Computed values

r²SCAN predicts that VMoP2 (space group Imm2) has a reflectance at 450 nm of 44 %, a reflectance at 550 nm of 53 %, a reflectance at 633 nm of 52 % and a reflectance at 650 nm of 52 %.